According to HSE06+D3(BJ)-ATM, the (110) surface of Sc3InN4 (P4/mmm) (4.6 Å film) has a calculated direct gap Eg,dir of 1.879 eV.
According to HSE06@PBE, monoclinic InSe (C2/m) has a calculated direct gap Eg,dir of 1.574 eV. In experiments on InSe (hexagonal layered), the smallest direct gap is 1.4 eV.